Calculated properties

Q: What does DFT (r2SCAN) give for CN3Zr4 (R-3m)?
A: The mean atomic volume is 12.3 Å³/atom.

Task: estimate the DFT (r2SCAN) result for ClF3InRb (Cmcm).
Answer: mean atomic volume 21.6 Å³/atom